r2SCAN ΔSCF on r2SCAN+rVV10 geometries gives a C atom (in a molecule with no bond to the surface; bonded to 3 H and C; 1.4 Å below the adsorbate-free surface's top heavy atom) of intact adsorbed acetylacetone (enol) on (101)-oriented α-cristobalite SiO2 with surface concentrations of 2.4 × 10¹⁴ OSi(CH3)3/cm² and 2.4 × 10¹⁴ OH/cm² (surface coverage 0.61 nm⁻²) (remark: not checked against measurements; one of several forms of this termination; at best metastable, as a reacted form is lower) an E_B(C 1s) − E_B(C 1s of C bonded to 3 H and C in gaseous Hacac, 1.50 Å from its heavy neighbor) of -1.16 eV, an initial-state part of the C 1s shift (relative to C bonded to 3 H and C in gaseous Hacac, 1.50 Å from its heavy neighbour) of -0.14 eV and a final-state (screening) part of the C 1s shift (relative to C bonded to 3 H and C in gaseous Hacac, 1.50 Å from its heavy neighbour) of -1.02 eV.